YMoN₂ (yttrium molybdenum nitride) in Pnma, no. 62, C in dilute solid solution; r2SCAN; heat of solution of carbon on the nitrogen sublattice 0.65 eV; ΔH_sol(C on N site) at saturation 1.02 eV; C_N defect relaxation volume ΔV_rel 2.1 Å^3